DFT results

[LDA] MgAu4Ca5 [P4/mmm] (remark: doubtful: it includes the strain energy of another functional's geometry): E_f = -0.63 eV/atom
[r2SCAN+rVV10] C5H5N3S [P-1]: E_f = -0.02 eV/atom
[r²SCAN] YBaO6I [P312]: E_f = -2.18 eV/atom
[r2SCAN+rVV10] Pd2CoTi3Ge3 [Amm2] (remark: doubtful: it includes the strain energy of another functional's geometry): E_f = -0.66 eV/atom
[PBEsol] Cu6PtCo [P-6m2]: E_f = 0.06 eV/atom
[HSE06] ZnNiPtTi [I-4m2] (remark: doubtful: it includes the strain energy of another functional's geometry): E_f = -0.72 eV/atom
[HSE06] Cu6TiY [Pmm2] (remark: doubtful: it includes the strain energy of another functional's geometry): E_f = -0.08 eV/atom
[MACE-MPA-0 (machine-learned potential)] MoPtSe4 [C2/m] (remark: doubtful: it includes the strain energy of another functional's geometry): E_f = -0.26 eV/atom
[PET-MAD-S 1.6 (machine-learned potential)] Sn2Sr2SeS3 [I4/mmm]: E_f = -1.45 eV/atom
[PET-OMat-S (machine-learned potential)] ZnHg5S2Te4 [Cm]: E_f = -0.20 eV/atom
[HSE06] Pd6Te5S [R32]: E_f = -0.40 eV/atom
[r²SCAN] Ga3As2Sb [P-3m1]: E_f = -0.02 eV/atom